Si vacancy near the interface of a SiO₂ layer on 4H-SiC(11̄00), 4H-SiC side of interface 2, 1.1 Å deep, C_3O_1 site | r2SCAN (remark: one site in one model; a metastable level in HSE06; includes a wider rearrangement of the stack; its rebonding leaves an atom further out short of a bond; a broken-symmetry spin state; the same calculation in HSE06 missed its lab check) | (-1/-2) charge transition level above the VBM of 4H-SiC: 1.92 eV
substitutional P at the Si dangling-bond site (three C neighbours) near the interface between Al₂O₃ and 4H-SiC(0001), 0.9 Å from the Al₂O₃/4H-SiC(0001) Si-face interface (interface 1), on the 4H-SiC side | HISS (remark: one site in one model; one charge is only metastable; the same calculation in HSE06 missed its lab check) | (0/-1) charge transition level above the VBM of 4H-SiC: 4.56 eV | (0/-2) charge transition level above the VBM of 4H-SiC: 4.22 eV | (-1/-2) charge transition level above the VBM of 4H-SiC: 3.88 eV